DFT results

[r²SCAN+rVV10] K3Tl4InBr8 (R-3m, No. 166): conduction-band effective mass = 0.52 m_0